PBE0 run on CsLiCuAgBr4 in C2 finished: transverse speed of sound in a polycrystal = 0.893 km/s, elastic Debye temperature = 91.81 K
r2SCAN run on NbPd2 in Immm finished: transverse speed of sound in a polycrystal = 2.725 km/s, elastic Debye temperature = 364.1 K
PET-OMat-S (machine-learned potential) run on Cd3ZnSSe2Te in P1, triclinic finished: transverse speed of sound in a polycrystal = 1.837 km/s, elastic Debye temperature = 200.3 K
PET-OMAD-S (machine-learned potential) run on Mo6SnPt in Pm-3 finished: transverse speed of sound in a polycrystal = 3.141 km/s, elastic Debye temperature = 417.1 K
PBEsol run on scandium oxyorthosilicate in Cmc21, orthorhombic finished: transverse speed of sound in a polycrystal = 4.517 km/s, elastic Debye temperature = 665.7 K
PBEsol run on MoW2Ta in Immm, orthorhombic finished: transverse speed of sound in a polycrystal = 2.775 km/s, elastic Debye temperature = 366.4 K
PBEsol run on LiNa2S3 in Cm, monoclinic finished: transverse speed of sound in a polycrystal = 2.223 km/s, elastic Debye temperature = 266.1 K
PBEsol run on AlB4P4Sb in I-4, tetragonal finished: transverse speed of sound in a polycrystal = 5.290 km/s, elastic Debye temperature = 716.9 K
PBEsol run on yttrium niobate in P21/c, monoclinic finished: transverse speed of sound in a polycrystal = 4.016 km/s, elastic Debye temperature = 568.3 K
PBEsol run on AgNaS in Cmme, orthorhombic finished: transverse speed of sound in a polycrystal = 1.347 km/s, elastic Debye temperature = 158.1 K
PBEsol run on Ta3NbCo4Ge4 in P-43m finished: transverse speed of sound in a polycrystal = 3.193 km/s, elastic Debye temperature = 429.5 K
PET-OMat-S (machine-learned potential) run on Ru2FeV5 in Cmmm, orthorhombic finished: transverse speed of sound in a polycrystal = 3.488 km/s, elastic Debye temperature = 492.2 K
HSE06 run on WTaZr8 in P-1, triclinic finished: transverse speed of sound in a polycrystal = 2.173 km/s, elastic Debye temperature = 258.9 K
rVV10 run on HgCPN in P21/m, monoclinic finished: transverse speed of sound in a polycrystal = 1.182 km/s, elastic Debye temperature = 143.4 K
Stillinger-Weber (force field) run on Hg5CdS2Se4 in P1, triclinic finished: transverse speed of sound in a polycrystal = 1.713 km/s, elastic Debye temperature = 190.4 K
MACE-MPA-0 (machine-learned potential) run on Cd4Mg2SeSTe4 in Cm, monoclinic finished: transverse speed of sound in a polycrystal = 1.650 km/s, elastic Debye temperature = 172.1 K
PBEsol run on Ru3Pt in Pm-3m finished: transverse speed of sound in a polycrystal = 3.721 km/s, elastic Debye temperature = 513.4 K
HISS run on GeSi3C3Sn in Amm2, orthorhombic finished: transverse speed of sound in a polycrystal = 5.057 km/s, elastic Debye temperature = 694.1 K
PBEsol run on Ga2PSb in C2/m finished: transverse speed of sound in a polycrystal = 1.950 km/s, elastic Debye temperature = 242.0 K
PBEsol run on CsHSe in Ama2, orthorhombic finished: transverse speed of sound in a polycrystal = 1.144 km/s, elastic Debye temperature = 120.6 K
PBEsol run on NbTa3Cu4O12 in C2, monoclinic finished: transverse speed of sound in a polycrystal = 2.016 km/s, elastic Debye temperature = 278.8 K
r2SCAN run on BeCdHgZnS4 in Pm finished: transverse speed of sound in a polycrystal = 2.289 km/s, elastic Debye temperature = 277.6 K
HSE06 run on AlGaB3N5 in R3m, rhombohedral finished: transverse speed of sound in a polycrystal = 6.416 km/s, elastic Debye temperature = 1069 K
PBEsol run on Al4InSbAs4 in R3m, rhombohedral finished: transverse speed of sound in a polycrystal = 2.818 km/s, elastic Debye temperature = 319.1 K
SevenNet-0 (machine-learned potential) run on Al2Cu2Se3S in C2, monoclinic finished: transverse speed of sound in a polycrystal = 2.374 km/s, elastic Debye temperature = 286.2 K
PBEsol run on Ba2SrPbTe4 in P2/m finished: transverse speed of sound in a polycrystal = 1.815 km/s, elastic Debye temperature = 178.5 K
PET-OMat-S (machine-learned potential) run on In2CuLiTe2Se2 in Fmm2, orthorhombic finished: transverse speed of sound in a polycrystal = 1.797 km/s, elastic Debye temperature = 194.3 K
PBEsol run on niobium trialuminide in R-3m, rhombohedral finished: transverse speed of sound in a polycrystal = 3.971 km/s, elastic Debye temperature = 526.3 K
PBEsol run on Zn5MgS2Se4 in Cm, monoclinic finished: transverse speed of sound in a polycrystal = 2.386 km/s, elastic Debye temperature = 284.6 K
PBEsol run on ordered Ba0.5Sr0.5C2 in P-1, triclinic finished: transverse speed of sound in a polycrystal = 1.794 km/s, elastic Debye temperature = 220.1 K
PBEsol run on ordered GaP0.6Sb0.4 in I-4m2, tetragonal finished: transverse speed of sound in a polycrystal = 2.897 km/s, elastic Debye temperature = 335.7 K
SevenNet-0 (machine-learned potential) run on VH4O2BrCl in Cm, monoclinic (remark: not the ground state; doubtful: it relaxed to a cell whose proportions differ from the given one's by over 8%) finished: transverse speed of sound in a polycrystal = 1.547 km/s, elastic Debye temperature = 212.2 K